Within r2SCAN+rVV10, CdCuTl2Br6 in I4/m, no. 87 is found to have an average volume per atom of 28.9 Å³ per atom. Ce4CO3 in R-3m, no. 166 was studied in r2SCAN, where its O 2p PDOS per atom integrated over occupied states equals 4.7 and its band center ε_2p − EF of occupied O states equals -5.39 eV. Within r2SCAN+rVV10, AlScAg2Se4 in Pmn2_1, no. 31 is found to have a shortest Al–Se bond length of 2.38 Å, a shortest Sc–Se bond length of 2.55 Å and a shortest Ag–Se bond length of 2.60 Å. CuZr4C2N in R-3m, no. 166 was studied in r2SCAN, where its resistivity–mean free path product along the worst axis equals 19.0 ×10⁻¹⁶ Ω m². Within HSE06, pyrochlore Lu2V2O7 in Fd-3m is found to have a calculated smallest direct gap of 2.48 eV. Within r2SCAN, CaSr3F8 in I4/mmm, no. 139 is found to have a shortest Ca–F bond length of 2.40 Å and a shortest Sr–F bond length of 2.49 Å. Within HSE06, dihydroxyaluminum sodium carbonate in Imma, no. 74 is found to have a calculated electronic band gap of 7.06 eV. (PCl4)(ICl2) in P-421m was studied in r2SCAN+rVV10, where its average QTAIM charge of P equals 2.90 e, its average QTAIM charge of I equals 0.31 e and its average QTAIM charge of Cl equals -0.53 e.